{"formula": "Nb2OsB2", "sg": "P4/mnc", "case": "(111) surface", "xc": "r²SCAN", "surface energy [J/m2]": 3.06}
{"formula": "orthorhombic magnesium copper antimonide (MgCuSb)", "sg": "Pnma", "xc": "r²SCAN", "net moment [μB/atom]": 0.00}